MoO2Cl2 adsorbed on a full inhibitor layer of (dimethylamino)trimethylsilane (bound by SiMe3(NMe2) + H* → SiC3H9* + C2H7N; 2.8 per nm²), less one molecule per cell, on amorphous SiO2 with 4.1 OH per nm² (1.45 nm² cell, gas at 10 Pa) was studied in transition-state theory on optB88-vdW//r²SCAN+rVV10 (remark: not checked against measurements; one patch of a glass that a learned potential made; the slab has a lower form; with estimated vibrations), where its log10(equilibrium coverage) of the molecularly adsorbed species at 400 °C, as a fraction of sites and with reactions neglected equals -9.1.
Within transition-state theory on HSE06-D3(BJ)//r²SCAN+rVV10, (2,4-dimethylpentadienyl)(ethylcyclopentadienyl)ruthenium adsorbed on a full inhibitor layer of acetylacetone (enol) (bound by Hacac + NH2* → C5H7O2* + NH3; 3.4 per nm²) on amorphous Si3N4 with 4.3 NH2 and 4.3 NH per nm² (1.16 nm² cell, gas at 10 Pa) (remark: not checked against measurements; one patch of a glass that a learned potential made; the slab has a lower form; with estimated vibrations) is found to have a log10(equilibrium coverage) of the molecularly adsorbed species at 250 °C, as a fraction of sites and with reactions neglected of -8.6.
Within transition-state theory on rev-vdW-DF2//r²SCAN+rVV10, (dimethylamino)dimethyl(octyl)silane adsorbed on clean ruthenium (0001) surface (10 Pa gas pressure, 1.57 nm² cell) (remark: this method missed its lab check on desorption; crowded by its periodic images) is found to have a log10(equilibrium coverage) of the molecularly adsorbed species at 250 °C, as a fraction of sites and with reactions neglected of 0.0.
Within transition-state theory on rev-vdW-DF2//r²SCAN+rVV10, tetrakis(ethylmethylamido)hafnium adsorbed on a full inhibitor layer of (dimethylamino)trimethylsilane (bound by SiMe3(NMe2) → SiC5H14N* + ½ H2; 2.0 per nm²) on bare W(110) (1.48 nm² cell, gas at 10 Pa) (remark: not checked against measurements; its electronic state is in doubt; with estimated vibrations) is found to have a log10(equilibrium coverage) of the molecularly adsorbed species at 250 °C, as a fraction of sites and with reactions neglected of -10.9.
MoF6 adsorbed on a full inhibitor layer of butylphosphonic acid (bound by BuPO3H2 → PC4H10O3* + ½ H2; 5.6 per nm²) on clean TiN(100) surface (10 Pa gas pressure, 1.78 nm² cell) was studied in transition-state theory on r²SCAN+rVV10 (remark: not checked against measurements; the adsorbed precursor is ionized, so this holds only at about one per cell; with estimated vibrations), where its log10(equilibrium coverage) of the molecularly adsorbed species at 400 °C, as a fraction of sites and with reactions neglected equals -3.2.
Within transition-state theory on r²SCAN+rVV10, Mo(CO)6 adsorbed on a full inhibitor layer of pyridine (bound by pyridine → pyridine*; 0.9 per nm²) on amorphous Al2O3 surface bearing 7.2 OH groups per nm² (10 Pa gas pressure, 1.11 nm² cell) (remark: not checked against measurements; one patch of a glass that a learned potential made; the slab has a lower form; with estimated vibrations) is found to have a log10(equilibrium coverage) of the molecularly adsorbed species at 250 °C, as a fraction of sites and with reactions neglected of -4.8.
Within transition-state theory on r²SCAN+rVV10, (cyclopentadienyl)tris(dimethylamido)hafnium adsorbed on a full inhibitor layer of aniline (bound by aniline → C6H6N* + ½ H2; 5.4 per nm²), less one molecule per cell, on bare Cu(111) (1.48 nm² cell, gas at 10 Pa) (remark: not checked against measurements; with estimated vibrations) is found to have a log10(equilibrium coverage) of the molecularly adsorbed species at 250 °C, as a fraction of sites and with reactions neglected of -10.3.